DFT results

CdAlSbTe (R3m) by derived from AMSET without the carriers' screening of phonons (r²SCAN's bands fitted to HSE06's, with spin-orbit coupling), and from the phonons' Boltzmann equation (r²SCAN+rVV10) => peak p-type ZT at 600 K with the lattice thermal conductivity scaled from 300 K 0.22